- IrO6SrTe (space group P-31c, No. 163): r²SCAN shifted to the HSE06 gap calculated absorption onset relative to the band gap 0.03 eV, direct absorption onset at α = 10 μm⁻¹ 1.86 eV, α_dir(589 nm) 20 per μm, ideal PCE at 0.5 μm absorber thickness (direct transitions only) 22.1 %
- LaSi2P6 (space group Cmc21): r²SCAN shifted to the HSE06 gap calculated absorption onset relative to the band gap 0.10 eV, direct absorption onset at α = 10 μm⁻¹ 2.44 eV, α_dir(589 nm) 3.9 per μm, ideal PCE at 0.5 μm absorber thickness (direct transitions only) 26.1 %
- Ag5Al (space group Pmmn, No. 59): r2SCAN 4d orbital population per Ag atom (occupied states) 9.8, occupied Ag 4d band center relative to the Fermi level -5.09 eV, 3p orbital population per Al atom (occupied states) 2.7, occupied Al 3p band center relative to the Fermi level -3.44 eV
- CGaNV3 (space group P-3m1, No. 164): r2SCAN ΔEf -0.79 eV/atom
- ScPdP (space group Pnma): r2SCAN Sc 3d partial density of states at the Fermi level per eV per Sc atom 0.071, Pd 4d partial density of states at the Fermi level per eV per Pd atom 0.011, P 3p partial density of states at the Fermi level per eV per P atom 0.008
- C42H30N2O2 (space group P-1, No. 2): r²SCAN+rVV10 energy above the hull (EAH) 259 meV per atom, cohesive energy Ec 5.33 eV/atom, theoretical density 1.39 g/cm³
- Ga4PdRh3Sr2 (space group P-4m2, No. 115): r2SCAN ε′(633 nm) -8.8, imaginary permittivity ε″ at 633 nm 16
- AlC3Ta4 (space group P6_3/mmc, No. 194): r2SCAN ε′(633 nm) -2.0, imaginary permittivity ε″ at 633 nm 19
- Al3AuHf3Pd2 (space group P-62m, No. 189): r2SCAN 5d orbital population per Hf atom (occupied states) 2.9, occupied Hf 5d band center relative to the Fermi level -2.41 eV, 4d orbital population per Pd atom (occupied states) 9.1, occupied Pd 4d band center relative to the Fermi level -4.14 eV, 5d orbital population per Au atom (occupied states) 9.4, occupied Au 5d band center relative to the Fermi level -6.39 eV
- C12H13Cl3N4O (space group P-1, No. 2): r2SCAN r2SCAN gap without SOC 1.86 eV
- Cl7Na2Sn2Tl (space group Imm2, No. 44): r²SCAN+rVV10 ΔEf -1.48 eV/atom
- AuMnPt6 (space group P4/mmm, No. 123): r2SCAN calculated band gap 0.00 eV
- F7Fr3Y (space group Cm, No. 8): r2SCAN saturation magnetisation μ_0M_s 0.044 T
- BiNa2Rb4Sb (space group P-6m2, No. 187): r²SCAN+SOC r²SCAN energy gap with spin-orbit interaction 0.12 eV
- AgIn3Y4 (space group P4/mmm, No. 123): r2SCAN width of the hyperbolic region 0.00 eV, avg. Im ε_inter for λ from 800 to 2500 nm 31
- AlCsH8N4 (space group P4/n, No. 85): r²SCAN+rVV10 N–H nearest-neighbor distance 1.01 Å, Al–N nearest-neighbor distance 1.85 Å, Cs–N nearest-neighbor distance 3.36 Å
- Ni5Pt (space group P-62m, No. 189): r2SCAN mean Ni Bader volume 10.5 Å3, mean Pt Bader volume 16.4 Å3
- pyrochlore O7Pb2Rh2: r2SCAN ⟨q_Bader⟩(Pb) 1.85 e, ⟨q_Bader⟩(Rh) 1.60 e, ⟨q_Bader⟩(O) -0.98 e
- PdAu3I8 (space group C2/m): r²SCAN+rVV10 Fermi-level density of states 0.49 per eV per atom
- Sc3CuGa3Ge2 (space group P-62m): r2SCAN germanium electric field gradient (Vzz) -9.41 ×10²¹ V/m², EFG asymmetry parameter η at the Ge site 0.00, modulus of the germanium nuclear quadrupole coupling e²Qq/h 44.6 MHz, position of the highest-frequency peak in the germanium NQR spectrum 7.43 MHz
- BaAg2In2 (space group Pnma): r2SCAN maximum ρλ over the transport axes 32.5 ×10⁻¹⁶ Ω m²
- WP4O12 (space group C2/c): r²SCAN+U shifted to the HSE06 gap refractive index n for 589 nm light polarised at 43° to the c axis 1.73, refractive index along the b axis at 589 nm 1.74, refractive index at 589 nm for light polarized at 15° to a 1.85
- IrRh2Y (space group R-3m, No. 166): r2SCAN width of the hyperbolic region 0.00 eV, avg. Im ε_inter for λ from 800 to 2500 nm 64
- Al3Au3Y (space group P2_1/m, No. 11): r2SCAN avg. Im ε_inter for λ from 800 to 2500 nm 40